Computed values

interstitial H near the polar-face SiO2/4H-SiC interfaces, model 3, 1.7 Å into the 4H-SiC from interface 1, the Si face, (0001), of 4H-SiC against SiO2, bonded to 1 C at charge +1, bonded to 3 Si at charge -1 by hybrid DFT (HSE06) (remark: one site in one model; this method missed its lab check) -> effective U for charge state 0 -0.99 eV
interstitial H near the interface of HfO2/SiO2 on Si0.75Ge0.25(001) strained to Si, 0.3 Å into the amorphous SiO2 from interface 4, the lower (001) face of Si0.75Ge0.25 against SiO2, bonded to 1 O at charge +1, bonded to 1 Si at charge -1 by HISS (remark: one site in one model; its rebonding leaves an atom further out short of a bond; not converged with the cell's size; its depth differs with its charge; the same calculation in HSE06 missed its lab check) -> effective U for charge state 0 -1.78 eV